mBJ run on Sc2InGaO6 (R3), +0.75% uniaxial strain parallel to [11-20] (remark: doubtful) finished: harmonic average of the effective mass of holes over crystal directions = 2.523 mₑ
rev-vdW-DF2 run on SnPt3S8 (C2/m), +2.4% biaxial strain in the (100) plane (remark: doubtful: the gap is so narrow that the bands may be inverted) finished: harmonic average of the effective mass of holes over crystal directions = 0.560 mₑ
AM05 run on Pb2Hg2ZnTe5 (I-4m2) finished: harmonic average of the effective mass of holes over crystal directions = 0.506 mₑ
r2SCAN run on Ag2ClI (P3m1) finished: harmonic average of the effective mass of holes over crystal directions = 0.608 mₑ
LDA run on W4Se5Te3 (Cm), +3.6% [010] uniaxial strain, lateral dimensions fixed finished: harmonic average of the effective mass of holes over crystal directions = 0.894 mₑ
OFR2 run on GeTiO3 (P4mm), under 12 GPa finished: harmonic average of the effective mass of holes over crystal directions = 0.528 mₑ
vdW-DF-cx run on CdP2 (Pna21), at 1 GPa finished: harmonic average of the effective mass of holes over crystal directions = 0.527 mₑ
PBEsol run on stannite Cu2ZnGeS4 (I-42m) finished: harmonic average of the effective mass of holes over crystal directions = 0.248 mₑ, optical transition energy (median) = 4.063 eV
r2SCAN run on β-Zn2V2O7, [010], [100] shear strain component = +1.8% (remark: doubtful) finished: harmonic average of the effective mass of holes over crystal directions = 2.406 mₑ
HLE17 run on CsBrF2 (R-3m) (remark: doubtful) finished: harmonic average of the effective mass of holes over crystal directions = 5.405 mₑ
r2SCAN run on NaBeSb (P4/nmm) finished: harmonic average of the effective mass of holes over crystal directions = 0.248 mₑ
WC run on Li4TiS4 (I-42m) finished: harmonic average of the effective mass of holes over crystal directions = 1.580 mₑ, shear modulus (VRH average) = 12.14 GPa, E_Hill = 31.42 GPa, elastic stiffness constant C11 = 60.13 GPa, elastic stiffness constant C12 = 14.61 GPa